formula & space group & method & result & experiment \\
\hline
Ni3Cu3Al2 & P-4m2 & PET-OMat-S (machine-learned potential) & bulk elastic modulus 157 GPa & - \\
NaCl-type CsI & - & r²SCAN & melting point 749.4 K & CsI (simple cubic, Pm-3m): melting point 621 °C \\